Simulation summary

[LAK on r2SCAN geometries] amorphous InGaZnO4, O atom (bonded to 2 In, 1 Ga and 1 Zn; 3.86 Å from the defect) at an O vacancy holding two H (charge +2; as one H on metal and a hydroxyl; the missing O was bonded to 2 In, 1 Ga and 1 Zn; nearest metals In at 2.0 Å, Zn at 2.1 Å, Ga at 2.3 Å, In at 2.8 Å and Zn at 3.2 Å) (remark: such values missed their lab check; a learned potential made the glass): ¹⁷O quadrupolar coupling constant C_Q = -2.40 MHz